We ran HSE06 on CaCu2SiSSe3 (Cm) and found that its calculated VBM–CBM gap is 2.38 eV.

When Cu3Co2PtNi2 (Fmmm) is calculated with LDA, the DOS within ~0.2 eV of E_F is 1.517 states/eV per atom, the spin polarisation in the vicinity of the Fermi level is -72.10 % and the highest spin magnetic moment among all atomic sites is 1.536 Bohr magnetons.

We ran PBEsol on Sn3Te (I-4) and found that its average volume per atom is 28.3 Å^3/atom.

We ran optB88-vdW on Mn2CaC2 (Fddd) (moments aligned ferromagnetically) and found that its magnetization M is 0.31 Bohr magnetons per atom.

When Mo2VSe2Te4 (P3m1) is calculated with rVV10, the magnetization M is 0.11 Bohr magnetons per atom.

We ran r2SCAN on GaZn2AgO4 (I-42m) (at 4 gigapascals) and found that its average volume per atom is 12.3 Å^3/atom.

We ran PBEsol on BaLuCuS3 (Cmcm) and found that its average volume per atom is 21.5 Å^3/atom.

We ran r2SCAN on Sn4Ni3 (C2/m) (uniaxial strain ∥ [100]: -1.2%) and found that its strain energy per atom is 1.282 meV per atom and its tension-positive uniaxial stress is -1.917 GPa.

When FeNi6Ge (P4/mmm) is calculated with MACE-MPA-0 (machine-learned potential), the polycrystalline shear modulus in the Voigt-Reuss-Hill approximation is 87.22 GPa, the E_Hill is 227.9 GPa, the c11 is 277.8 GPa, the c12 is 156.2 GPa, the c13 is 159.8 GPa and the c33 is 260.6 GPa.

We ran PBEsol on MnNa3Cl5 (I4/mcm) and found that its lowest optical-branch frequency at the BZ center (negative for an imaginary mode) is -72.11 cm⁻¹.

When V2Y2O7 (Fd-3m) ((111) biaxial strain, ε_∥ = +2.25%, ε_⊥ = 0) is calculated with r2SCAN, the DOS within ~0.4 eV of E_F is 0.228 states/eV per atom, the spin polarisation in the vicinity of the Fermi level is 99.97 %, the highest spin magnetic moment among all atomic sites is 1.042 Bohr magnetons, the strain energy per atom is -11.43 meV per atom and the mean in-plane stress σ_∥ (positive = tensile) is 9.294 GPa.

We ran r2SCAN on chalcopyrite cadmium silicon arsenide (ε_biax = -0.75% in the (100) plane) and found that its directionally averaged hole effective mass (harmonic mean) is 0.164 m_0, its strain energy per atom is 0.952 meV per atom and its mean in-plane stress σ_∥ (positive = tensile) is -0.768 GPa.

When MgCu2GeSe4 (I-4) is calculated with PBEsol, the onset of the high-absorption region (α ≥ 10/μm) is 1.048 eV, the spectral reflectance at 589 nm is 26.04 %, the refractive index at 589 nm is 2.706, the extinction coefficient k at 589 nm is 0.950, the refractive index at 193 nm is 2.061 and the extinction coefficient k at 193 nm is 2.169.

We ran mBEEF on K2NiF4-type Ca2GeO4 (I4/mmm) (+1.5% uniaxial strain along [110]) and found that its strain energy per atom is 1.524 meV per atom and its tension-positive uniaxial stress is 3.397 GPa.

When Zn6Te5Se (C2/m) is calculated with r2SCAN, the average Zn-site bond length (6 nearest neighbors) is 2.837 Å.

When Zn2Mg4S3Te3 (P3m1) (at 3 gigapascals) is calculated with r2SCANh, the calculated minimum direct band gap is 2.625 eV.

When Sc6TeO12 (R-3) (at 12 gigapascals) is calculated with PBE0, the onset of the high-absorption region (α ≥ 10/μm) is 7.289 eV, the spectral reflectance at 589 nm is 10.43 %, the refractive index at 589 nm is 1.954, the extinction coefficient k at 589 nm is 0.000, the refractive index at 193 nm is 2.352 and the extinction coefficient k at 193 nm is 0.001.

When ZnPb3Te4 (P-43m) is calculated with PBEsol, the spectral reflectance at 589 nm is 35.19 %, the refractive index at 589 nm is 3.296, the extinction coefficient k at 589 nm is 1.374, the refractive index at 193 nm is 1.042 and the extinction coefficient k at 193 nm is 1.553.

When AlGa4CuTe8 (P-42m) is calculated with PET-OMat-S (machine-learned potential), the c44 is 23.39 GPa, the VRH Poisson's ratio is 0.245, the isotropic aggregate V_P is 3.158 km s⁻¹, the aggregate shear-wave velocity V_S is 1.834 km s⁻¹ and the Debye temperature from elastic constants is 192.3 K.

We ran r2SCAN0 on CaH2 (calcium hydride) (Fm-3m) ((001) biaxial strain, ε_∥ = +1%, ε_⊥ = 0) and found that its calculated VBM–CBM gap is 2.03 eV.

When ZnPd2Mg (P4/mmm) (ordered, space group P4/mmm, 33% unlike pairs) is calculated with LDA (remark: doubtful: the k-mesh, or the interpolation on it, may be too coarse), the DOS within ~0.4 eV of E_F is 0.350 states/eV per atom.

When RbI (Fm-3m) is measured, the electron mass is 0.72 m_e (polaron mass, low temperature, cyclotron resonance). We ran PBEsol on RbI (rubidium iodide) (R3m) and found that its m_e* is 0.33 m_0.

When HfTe5 (hafnium pentatelluride) (Cmcm) is calculated with rVV10, the B_0 is 25 GPa.

We ran MGGAC on AlRu2Nb (Fm-3m) and found that its DOS within ~0.4 eV of E_F is 0.069 states/eV per atom.

We ran r2SCAN on FeLaBaO4 (I4mm) and found that its formation energy is -2.81 eV per atom.

When Al4Si2SeS (P1) is calculated with WC, the formation energy is -0.28 eV per atom.

When B2 uranium arsenide is calculated with rVV10, the magnetization M is 1.43 Bohr magnetons per atom.

When 1T-niobium disulfide (at 1.5 gigapascals) is calculated with PBEsol, the DOS within ~0.2 eV of E_F is 0.593 states/eV per atom and the mean carrier speed at the Fermi energy is 4.539 10⁵ m/s.

When In2CF2 (P-3m1) is calculated with RPA@r2SCAN (remark: doubtful: it includes the strain energy of another functional's geometry), the formation energy is -0.91 eV per atom.

We ran mBEEF on Be3MgSe4 (P-43m) and found that its calculated minimum direct band gap is 3.575 eV.

We ran LAK on Au3Mg5 (Cmmm) (remark: doubtful: it includes the strain energy of another functional's geometry) and found that its formation energy is -0.45 eV per atom.

We ran HISS+SOC on In8N7Sb (P-4m2) (remark: doubtful: the gap is so narrow that the bands may be crossed or inverted) and found that its calculated VBM–CBM gap is 0.11 eV.